## w-AlN, substitutional Mg impurity at the Al site neighboring a substitutional Hf impurity at the Al site, charge +1, spin 1/2, about Cs symmetry, nucleus: N with 3 Al at 1.91 Å and 1 Mg at 2.18 Å, with the most spin
hybrid DFT (HSE06) results
a_iso(¹⁴N): 17.1 MHz
axial part b of the ¹⁴N hyperfine interaction (A∥ = a_iso + 2b): 31.0 MHz
¹⁴N NQCC: 5.16 MHz
asymmetry parameter η: 0.01
net spin within the atom's Voronoi cell: 0.652 electrons
net s-electron spin within the atom's projector augmented-wave sphere: 0.015 electrons